First-principles data

Compound & Space group & Method & Remark & mh* (harmonic average over directions) [m₀] & Maximum atom-resolved spin moment [μB] \\
\hline
LiCrPO4 & I-4 & PBEsol & doubtful & 6.401 & 3.582 \\